Simulation summary

HSE06 hybrid DFT predicts that the cesium palladium telluride CsPdTe (C2/m) has a bandgap calculated with spin–orbit coupling (SOC) of 0.00 eV.
r2SCAN meta-GGA gives NbW7 (P4/mmm) a bandgap calculated with spin–orbit coupling (SOC) of 0.00 eV.
r2SCAN meta-GGA gives Hf3PdAl3Si2 (P-62m) a bandgap calculated with spin–orbit coupling (SOC) of 0.00 eV.
r2SCAN meta-GGA gives intermetallic TaCu₂Zn (P4/mmm) a bandgap calculated with spin–orbit coupling (SOC) of 0.00 eV.